Calculated properties

We ran r2SCAN on Mn₂NbAl in Fm3̄m and found that its largest local moment is 3.30 Bohr magnetons, its net magnetization is 1.01 T, its absolute spin polarisation at the Fermi level is 2 % and its energy advantage of parallel spin alignment over the best alternative arrangement is 80 meV per magnetic atom.
We ran PBE on YB₃C₃ in Pm3̄n and found that its formation enthalpy is -0.06 eV/atom.
When Cs₂Te in Fm3̄m is calculated with PBE, the magnetization M is 0.00 μB/atom.
We ran r2SCAN on Mn3Ni4Cu2Ga3 in Immm and found that its volume is 12.3 Å3/atom.